Computed values

Q: What does r2SCAN+rVV10 give for the reaction O-AlMe2* + O3 → O-AlMe(CH2-OOOH)* (oxidant's insertion; following O-H* + AlMe3 → O-AlMe2* + CH4; the grafted Al is bonded to one O and one OH of the surface) on hydroxylated α-Al2O3(0001) surface (15.3 bridging OH nm⁻²) (surface cell area 1.37 nm²) (remark: not checked against measurements; a higher saddle may lie on the way; one determinant describes ozone poorly)?
A: The ETS − E(separated reactants) is -0.07 eV.

Q: What does HSE06-D3(BJ)//r2SCAN+rVV10 give for the reaction O-[C4H12NSi]* + RuCp2 → O-Ru(C5H5)* + [C4H12NSi]C5H5 (RuCp2 = bis(cyclopentadienyl)ruthenium) at a full inhibitor layer of bis(dimethylamino)dimethylsilane (bound by SiMe2(NMe2)2 + H* → SiC4H12N* + C2H7N; 2.1 per nm²) on amorphous SiO2 with 4.1 OH per nm² (1.45 nm² cell) (remark: not checked against measurements; a higher saddle may lie on the way; from a constrained structure, not a true saddle; one patch of a glass that a learned potential made; the slab has a lower form)?
A: The energy of the transition state with respect to the separated reactants is 3.78 eV and the surface reaction barrier starting from the adsorbed state is 4.56 eV.

Task: estimate the ωB97M-V//r2SCAN+rVV10 with a CCSD(T) cluster correction result for the reaction SiH2(g) + H* → SiH3* (insertion in a surface bond) at a surface C atom at a step's edge on H-covered 4H-SiC(0001) with bilayer steps (2.62 nm² cell) (remark: not checked against measurements; a barrierless path may exist; a structure isn't fully relaxed).
Answer: ETS − E(separated reactants) 0.60 eV

Task: estimate the optB88-vdW//r2SCAN+rVV10 result for the reaction [C4H9S]* + Ru(chd)(CO)3 → [C4H9S]Ru(chd)(CO)2* + CO (Ru(chd)(CO)3 = tricarbonyl(1,3-cyclohexadiene)ruthenium) at a full inhibitor layer of butanethiol (bound by BuSH → C4H9S* + ½ H2; 5.7 per nm²) on clean Ru(0001) (1.57 nm² surface unit cell) (remark: not checked against measurements; from a constrained structure, not a true saddle).
Answer: energy of the transition state with respect to the separated reactants 5.81 eV and surface reaction barrier starting from the adsorbed state 6.42 eV